Computed values

PtAgZn2 (Pmmm, no. 47) / r2SCAN / CIELAB lightness L*: 83 / colour parameter a*: 5 / b*: 15 / C*ab: 16